We ran r2SCAN+rVV10 on a surface Ta atom (bonded to 10 Ta, and to W and 2 Cl of the adsorbate; level with the adsorbate-free surface's top heavy atom) beside the adsorbed product of the step WCl4* → WCl3* + Cl* (earlier: WCl5 dissociates at its bond to Cl) on bare Ta(110) (coverage 0.81 per nm²) (remark: the product may have lower forms) and found that its shortest Ta-Ta bond distance is 2.76 Å, its largest bond length d(Ta–Ta) is 3.48 Å, its length of the Ta-W bond to the adsorbed species is 2.57 Å, its d_min(Ta_surf–Cl_ads) is 2.72 Å and its longest surface–adsorbate Ta–Cl bond is 2.83 Å.